Simulation summary

Formula, Symmetry, System, Functional, Strain-induced change in total energy [meV per atom], Shear stress component [GPa]
ordered Cd0.75Zn0.25O, Pm, applied [001]–[010] shear of +5.4%, PET-OMAD-S (machine-learned potential), 2.297, 0.962